Simulation summary

Compound; Space group; Functional; Plasma energy [eV]; r.m.s. Fermi speed [×10⁵ m/s]; Product of resistivity and mean free path [×10⁻¹⁶ Ω m²]; Minimum plasma energy ħω_p [eV]; ħω_p (max) [eV]; Best-axis ρλ [×10⁻¹⁶ Ω m²]
Zn3Au2Sr; #12; r2SCAN; 4.54; 7.32; 18.9; 2.86; 5.59; 13.0